Simulation summary

formula & symmetry & theory & transport spin polarization (negative if minority spins dominate) [%] & √⟨v_F²⟩ [10⁵ m/s] & min. plasma freq. over all directions [eV] & resistivity–mean free path product [10⁻¹⁶ Ω m²] & resistivity times electron mean free path along the axis where the product is smallest [10⁻¹⁶ Ω m²] & resistivity times electron mean free path along the axis where the product is largest [10⁻¹⁶ Ω m²] \\
\hline
tetragonal Nb$_5$Pd$_4$P$_4$ & I4/m & r²SCAN+rVV10 & 0.0 & 3.09 & 2.59 & 23.6 & 22.9 & 24.0 \\
tetragonal Zr$_5$RuSn$_2$ & I4/mcm & r²SCAN+rVV10 & 11 & 2.36 & 1.93 & 22.3 & 14.4 & 30.8 \\
orthorhombic HfTaPb$_5$Te & Pmmn & r²SCAN+rVV10 & 0.0 & 7.43 & 1.22 & 17.8 & 12.1 & 213.0 \\